Within r2SCAN, Zr<sub>4</sub>NiPt<sub>3</sub>Ge<sub>4</sub> (space group No. 6) (uniaxial [010] strain of -1.5%) is found to have a density of states within about 0.4 eV of the Fermi level of 0.275 states/eV per atom, an energy relative to the unstrained cell of 2.390 meV/atom and a uniaxial stress, positive in tension of -2.909 GPa.